Task: estimate the r2SCAN+rVV10 result for Br2O2U in Cmmm.
Answer: theoretical Kane energy at the minimum direct band gap 0.00 eV

Task: estimate the r2SCAN+rVV10 result for Nb3Se5Br7 in P21/m.
Answer: theoretical Kane energy at the minimum direct band gap 0.00 eV

Task: estimate the DFT-r2SCAN result for Cu2RbS4Ta in Ama2.
Answer: theoretical Kane energy at the minimum direct band gap 0.01 eV

Task: estimate the r2SCAN+rVV10 result for AuRbS in Cmcm (gap: HSE06, wavelength: 589, thickness: 500).
Answer: theoretical Kane energy at the minimum direct band gap 0.35 eV